* Pb₂CoV₂O₈ in P2₁/m: PBE+U ΔHf -1.97 eV per atom
* CdZnSn₄O₁₀ in Amm2: r2SCAN meta-GGA me* 0.23 m0